When a N_B center (9-fold site) in Ba2Pd5B4 (No. 12) (1 in 12) is calculated with r²SCAN, the lattice parameter a is 10.39 Å, the lattice constant b is 5.712 Å, the length of lattice vector c is 7.663 Å, the doped-site bond distance d_avg, averaged over the 2 nearest neighbours is 1.427 Å and the per-atom volume change ΔV/V0 is 1.283 %.
When a Cu_Zn center in Ag4Zn (No. 12) (1 in 7) is calculated with r²SCAN, the lattice parameter a is 4.868 Å, the lattice constant b is 14.59 Å, the length of lattice vector c is 2.903 Å, the doped-site bond distance d_avg, averaged over the 12 nearest neighbours is 2.817 Å and the per-atom volume change ΔV/V0 is -0.335 %.
We ran r2SCAN+rVV10 on Ge3S2Se (No. 11) and found that its lattice parameter a is 5.785 Å, its lattice constant b is 3.665 Å, its length of lattice vector c is 12.43 Å and its conventional unit cell angle β is 98.83 degrees.
When a Fe_Ga center (site 3 of 8) in Ga8N3P3Sb2 (No. 8) (12.5% Fe) is calculated with r²SCAN, the lattice parameter a is 24.45 Å, the lattice constant b is 3.560 Å, the length of lattice vector c is 7.088 Å, the doped-site bond distance d_avg, averaged over the 2 nearest neighbours is 2.001 Å and the per-atom volume change ΔV/V0 is -3.610 %.
When Cu substituting for Ni (site 2 of 3) in Ni6Sb (P4/mmm) (1 in 24) is calculated with r²SCAN, the lattice parameter a is 3.500 Å, the length of lattice vector c is 7.216 Å, the doped-site bond distance d_avg, averaged over the 12 nearest neighbours is 2.477 Å and the per-atom volume change ΔV/V0 is 0.106 %.
We ran r²SCAN on HfPdCuGa (No. 216) and found that its lattice parameter a is 6.271 Å.
When Mo2ReS4Se2 (No. 8) is calculated with r2SCAN+D3(BJ), the lattice parameter a is 12.59 Å, the lattice constant b is 3.238 Å, the length of lattice vector c is 9.667 Å, the mass per unit volume is 6.531 g/cm^3, the avg. NN distance rNN is 2.414 Å and the conventional unit cell angle β is 121.0 degrees.
We ran r2SCAN+D3(BJ) on Ga8Te5Se3 (No. 6) and found that its lattice parameter a is 6.828 Å, its lattice constant b is 3.959 Å, its length of lattice vector c is 16.74 Å, its mass per unit volume is 5.259 g/cm^3, its avg. NN distance rNN is 2.502 Å and its conventional unit cell angle β is 90.74 degrees.
When zinc-blende BeSe (No. 216) is calculated with r²SCAN, the lattice parameter a is 5.162 Å. As measured, it has a = 5.139 Å (sphalerite, 298 K).
We ran r²SCAN on SrAg2AlSe4 (No. 23) and found that its lattice parameter a is 7.049 Å, its lattice constant b is 7.124 Å, its length of lattice vector c is 7.873 Å, its mass per unit volume is 5.429 g/cm^3, its avg. NN distance rNN is 2.545 Å and its minimum distance between any two atoms is 2.387 Å.
When Ta2RuSi2 (No. 12) is calculated with r²SCAN, the lattice parameter a is 9.806 Å, the lattice constant b is 3.835 Å, the length of lattice vector c is 9.067 Å, the mass per unit volume is 11.52 g/cm^3, the avg. NN distance rNN is 2.439 Å and the conventional unit cell angle β is 118.6 degrees.
We ran HSE on Mg3ZnO4 (P4/nmm) and found that its lattice parameter a is 2.986 Å, its length of lattice vector c is 16.88 Å, its mass per unit volume is 4.465 g/cm^3, its avg. NN distance rNN is 2.101 Å and its minimum distance between any two atoms is 2.090 Å.